Computed values

| Compound | Space group | Case | Functional | Remark | Result |
|---|---|---|---|---|---|
| Lu2NiSn6 intermetallic | Cmmm | - | DFT-r2SCAN | - | per-atom electron population of the occupied Sn(5s) states 1.4; Sn 5s-band center vs. E_F (occupied states) -7.48 eV; per-atom electron population of the occupied Sn(5p) states 2.7; Sn 5p-band center vs. E_F (occupied states) -3.24 eV |
| barium strontium antimonide Ba3SrSb3 | P2_13 | - | r²SCAN+rVV10 | - | average Bader charge of Ba 1.25 e; average Bader charge of Sr 1.40 e; average Bader charge of Sb -1.72 e |
| Lu3Ru2Cu | P4/mmm | - | DFT-r2SCAN | - | average Bader charge of Lu 1.43 e; average Bader charge of Ru -1.59 e; average Bader charge of Cu -1.11 e |
| YOAt | P4/nmm | - | r²SCAN shifted to the HSE06 gap with spin–orbit coupling | - | lowest photon energy with direct absorption coefficient α_dir ≥ 1 μm⁻¹ 3.23 eV; calculated onset energy in excess of the band gap E_g 0.31 eV; lowest photon energy with direct absorption coefficient α_dir ≥ 10 μm⁻¹ 4.02 eV; direct contribution to the absorption coefficient at 589 nm 0.00 per μm; theoretical maximum power conversion efficiency of a 0.5 μm thick solar cell from direct absorption 2.5 % |
| tantalum niobium gallium carbide TaNb3Ga2C2 | P3m1 | - | DFT-r2SCAN | - | mean Bader basin volume V_Bader of Ta 13.8 Å3; mean Bader basin volume V_Bader of Nb 13.7 Å3; mean Bader basin volume V_Bader of Ga 19.0 Å3; mean Bader basin volume V_Bader of C 11.1 Å3 |
| RuIrP | F-43m | 99Ru Mössbauer spectrum | DFT-r2SCAN | - | ruthenium isomer shift referenced to metallic ruthenium -0.50 mm/s; quadrupole coupling eQV_zz at the Ru site 0.00 mm/s |
| rhodium iron silicide Rh2FeSi | P4/mmm | - | DFT-r2SCAN | - | magnetic moment at the Rh site 0.30 μB; magnetic moment at the Fe site 3.34 μB |
| cesium lead plutonium chloride CsPbPuCl6 | C2 | - | r²SCAN+U | - | magnetic moment at the Pu site 4.72 μB |
| Ca3Au4Ga4 intermetallic | Immm | - | DFT-r2SCAN | - | plasma energy ħω_p 4.56 eV; Fermi velocity v_F (rms) 6.75 ×10⁵ m/s; resistivity–mean free path product (ρλ) 17.3 ×10⁻¹⁶ Ω m²; smallest principal plasma frequency 4.28 eV; largest principal plasma frequency 5.00 eV; best-axis ρλ 14.9 ×10⁻¹⁶ Ω m² |
| thallium vanadium oxide Tl4V2O7 | P-3m1 | - | DFT-r2SCAN | - | splitting of the top two valence bands 0.76 eV |
| Pd8Pt2Sn | C2/m | - | DFT-HSE06 | - | calculated electronic band gap 0.00 eV |
| YNiZn3 intermetallic | P2_1/m | - | DFT-r2SCAN | - | shortest Ni–Zn bond length 2.37 Å; shortest Y–Ni bond length 2.85 Å |
| MgRhPt2B | P4/mmm | - | DFT-r2SCAN | - | imaginary part of the interband dielectric function at 3 eV 10; imaginary part of the interband dielectric function at 5 eV 5.7 |
| potassium yttrium thorium telluride K3Y3ThTe8 | R-3m | - | r²SCAN+rVV10 | - | energy above the convex hull 14 meV/atom; cohesive energy of the solid 4.42 eV per atom; theoretical density 4.85 g/cm^3; formation energy with SOC -1.598 eV per atom |
| CaSO3 | P2_1/c | - | DFT-r2SCAN | - | Pugh's ratio B/G 1.88; longitudinal elastic wave velocity (v_l) 6.25 km s⁻¹; shear-wave speed c_s 3.48 km s⁻¹; Debye velocity 3.88 km s⁻¹; Debye temperature (Θ_D) 490 K; minimum lattice thermal conductivity κ_min 1.3 W/m-K |
| SrFeRuGe2 | I-4m2 | - | DFT-r2SCAN | - | Fermi-level density of states 0.38 per eV per atom |
| LaAu3Zn9 | C2/m | - | DFT-r2SCAN | - | Fermi-level density of states 0.40 per eV per atom |
| Cu8Al intermetallic | I4/mmm | - | DFT-r2SCAN | - | imaginary part of the interband dielectric function at 0.5 eV 65; imaginary part of the interband dielectric function at 0.75 eV 20; imaginary part of the interband dielectric function at 1 eV 10; imaginary part of the interband dielectric function at 1.25 eV 5.6; imaginary part of the interband dielectric function at 1.5 eV 3.3; imaginary part of the interband dielectric function at 2 eV 4.1 |
| Ba5Ag2Au intermetallic | C2/c | - | DFT-r2SCAN | - | shortest Ba–Au bond length 3.19 Å; shortest Ba–Ag bond length 3.45 Å |
| SrLaAg2 | Fm-3m | - | DFT-r2SCAN | - | shortest La–Ag bond length 3.32 Å; shortest Sr–Ag bond length 3.32 Å |
| zirconium palladium antimonide Zr2Pd9Sb | P4/mmm | - | DFT-r2SCAN | metallic, and in good metals electrons carry most of the heat | Pugh's ratio B/G 2.41; longitudinal elastic wave velocity (v_l) 5.00 km s⁻¹; shear-wave speed c_s 2.58 km s⁻¹; Debye velocity 2.89 km s⁻¹; Debye temperature (Θ_D) 341 K; minimum lattice thermal conductivity κ_min 0.89 W/m-K |
| potassium gallium thorium bromide KGaThBr6 | P-31c | - | r²SCAN+rVV10 | - | hole effective mass in the ab plane 20 m_e |
| calcium magnesium zinc oxide CaMgZn2O4 | I-42m | - | r²SCAN shifted to the HSE06 gap | - | zero-frequency electronic refractive index 1.82; ε_inf 3.32; RI at 589 nm 1.86; zero-frequency electronic birefringence Δn(0) 0.029; birefringence Δn at 589 nm 0.029; Abbe no. 26 |
| calcium zinc germanide Ca2Zn2Ge | C2/m | - | DFT-r2SCAN | - | average Bader charge of Ca 1.35 e; average Bader charge of Zn -0.60 e; average Bader charge of Ge -1.49 e |
| Sc2Rh3Al | P4/mmm | - | DFT-r2SCAN | - | magnitude of the Al quadrupole coupling constant 3.23 MHz; highest zero-field quadrupole resonance frequency of the Al nuclei 0.969 MHz |
| ordered Cs0.5Na0.5N2 | I4_1/amd | - | DFT-r2SCAN | - | magnitude of the Na quadrupole coupling constant 2.68 MHz; highest zero-field quadrupole resonance frequency of the Na nuclei 1.34 MHz; V_zz(N) -5.08 ×10²¹ V/m²; η_Q(N) 0.20; magnitude of the N quadrupole coupling constant 2.51 MHz; highest zero-field quadrupole resonance frequency of the N nuclei 2.01 MHz |
| calcium ytterbium antimonide Ca2YbSb2 | P-3m1 | - | r²SCAN+rVV10 | - | magnitude of the Sb quadrupole coupling constant 17.8 MHz; highest zero-field quadrupole resonance frequency of the Sb nuclei 5.35 MHz |
| strontium bismuth antimonide Sr2BiSb2 | Immm | - | r²SCAN+rVV10 | metallic, and in good metals electrons carry most of the heat | Pugh's ratio B/G 1.98; longitudinal elastic wave velocity (v_l) 3.38 km s⁻¹; shear-wave speed c_s 1.86 km s⁻¹; Debye velocity 2.07 km s⁻¹; Debye temperature (Θ_D) 192 K; minimum lattice thermal conductivity κ_min 0.38 W/m-K |
| Rb2PrNpO6 | Fm-3m | - | DFT-r2SCAN | - | splitting of the top two valence bands 0.00 eV |
| Cs2Pt3PaO12 | R-3m | - | DFT-r2SCAN | - | magnetic moment at the Pt site 0.34 μB |
| Ni5RuZn6 | Cmmm | - | DFT-r2SCAN | - | CIE 1976 lightness 80; colour parameter a* -1; b* coordinate in CIELAB colour space 7; metric chroma C*_ab 7 |
| Nb3Mo2Pd intermetallic | P4/mmm | - | DFT-r2SCAN | - | PDOS(E_F) of niobium 4d orbitals per eV per atom of Nb 1.06; PDOS(E_F) of molybdenum 4d orbitals per eV per atom of Mo 0.48; PDOS(E_F) of palladium 4d orbitals per eV per atom of Pd 0.59 |